CuNiZn2 [Pmmm], subjected to -2.4% equibiaxial strain parallel to (010), a {001} plane of the underlying tetragonal lattice
functional: WC
electronic DOS in a window of about ±0.4 eV centered on the Fermi energy: 0.390 states/eV per atom

CdSnP2 [R3m], Sb substituting for Sn, 1 in 7
functional: DFT (LDA)
electronic DOS in a window of about ±0.4 eV centered on the Fermi energy: 0.213 states/eV per atom

Al6Fe [Cmcm], neutral O(i) center, supercell size: 28 atoms
functional: WC
electronic DOS in a window of about ±0.4 eV centered on the Fermi energy: 0.356 states/eV per atom

HgIn [R-3m], Si(In) center, doped with 6.25% silicon and biaxially strained by +2.4% in the (0001) plane
functional: DFT (r2SCAN)
electronic DOS in a window of about ±0.4 eV centered on the Fermi energy: 0.409 states/eV per atom

Nb3Ir [Pm-3n]
functional: DFT (r2SCAN)
electronic DOS in a window of about ±0.4 eV centered on the Fermi energy: 0.658 states/eV per atom
Voigt–Reuss–Hill shear modulus: 110.1 GPa
Young's modulus (Voigt–Reuss–Hill average): 285.4 GPa
stiffness matrix element C11: 443.6 GPa
stiffness matrix element C12: 128.2 GPa
stiffness matrix element C44: 86.26 GPa

Al7CuMo2Ta [Cm], neutral v(Al) center (next to 7 Al, 3 Mo and 2 Ta), supercell size: 33 atoms
functional: DFT-PBEsol
electronic DOS in a window of about ±0.4 eV centered on the Fermi energy: 0.374 states/eV per atom

ordered Hf0.25Ti0.75N [R-3m]
functional: DFT-PBEsol
electronic DOS in a window of about ±0.4 eV centered on the Fermi energy: 0.382 states/eV per atom

AlB2-type TiB2 [P6/mmm], neutral Ti vacancy, 24-atom cell
functional: DFT-PBEsol
electronic DOS in a window of about ±0.4 eV centered on the Fermi energy: 0.197 states/eV per atom